We ran r²SCAN on Li-site Cd (Cd_Li) in alpha-dilithium oxide (dopant: Cd, 2.5%) and found that its cell parameter a is 4.645 angstrom, its average bond length at the dopant site (4 nearest neighbors) is 2.272 angstrom and its relative change in volume per atom is 4.842 %. We ran GGA-PBEsol on Cu substituting for Co (site 1 of 4) in Co7Ge4 (P-6m2) (1 in 21) and found that its cell parameter a is 3.923 angstrom, its cell length c is 9.759 angstrom, its average bond length at the dopant site (11 nearest neighbors) is 2.495 angstrom and its relative change in volume per atom is 0.306 %. When Hf substituting for V in Ti2V2GeSi (P4mm) (1 in 8) is calculated with r²SCAN, the cell parameter a is 3.582 angstrom, the cell length c is 7.041 angstrom, the average bond length at the dopant site (8 nearest neighbors) is 2.638 angstrom and the relative change in volume per atom is 2.708 %. We ran r²SCAN on YHf2Zr3N6 (C2/m, monoclinic) and found that its cell parameter a is 14.21 angstrom, its length of lattice vector b is 3.254 angstrom, its cell length c is 6.535 angstrom, its mass density is 9.077 g/cc, its mean nearest-neighbor separation is 2.265 angstrom and its conventional unit-cell parameter β is 103.3 deg. We ran r²SCAN on Fe substituting for Cu in KCuF3 (Pm-3m) (1 in 7) and found that its cell parameter a is 4.049 angstrom, its average bond length at the dopant site (6 nearest neighbors) is 1.927 angstrom and its relative change in volume per atom is 3.772 %. When vanadium-site Cu (Cu_V) in MgV2O5 (Cmcm, orthorhombic) (1-in-12 replacement) is calculated with r²SCAN, the cell parameter a is 3.658 angstrom, the length of lattice vector b is 9.999 angstrom, the cell length c is 11.02 angstrom, the mean dopant–nearest-neighbour distance is 1.734 angstrom and the relative change in volume per atom is -0.095 %. When HfZrVS6 (R3) is calculated with r2SCAN+D3(BJ), the cell parameter a is 6.133 angstrom and the cell length c is 17.30 angstrom. We ran GGA-PBEsol on Sr2MgSb2 (Cmc2_1, orthorhombic) and found that its cell parameter a is 4.754 angstrom, its length of lattice vector b is 17.71 angstrom, its cell length c is 7.869 angstrom, its mass density is 4.441 g/cc, its mean nearest-neighbor separation is 3.033 angstrom and its average distance between Mg and its 4 nearest neighbours is 2.904 angstrom. We ran r²SCAN on Y2Au3AgGa4 (P-4m2) and found that its cell parameter a is 4.257 angstrom and its cell length c is 10.78 angstrom. We ran r²SCAN on Hf12Al3Sn (P4/mmm) and found that its cell parameter a is 4.321 angstrom and its cell length c is 17.56 angstrom. When Ag-site Au (Au_Ag) in FePd9Ag2 (P4/mmm, tetragonal) (1-in-4 replacement) is calculated with r²SCAN, the cell parameter a is 3.930 angstrom, the cell length c is 11.74 angstrom, the average bond length at the dopant site (12 nearest neighbors) is 2.802 angstrom and the relative change in volume per atom is 0.092 %. When Ge-site In (In_Ge) in Ge2SiN4 (I4_1/amd, tetragonal) (1-in-8 replacement) is calculated with r²SCAN, the cell parameter a is 5.756 angstrom, the cell length c is 8.153 angstrom, the average bond length at the dopant site (6 nearest neighbors) is 2.146 angstrom and the relative change in volume per atom is 3.141 %.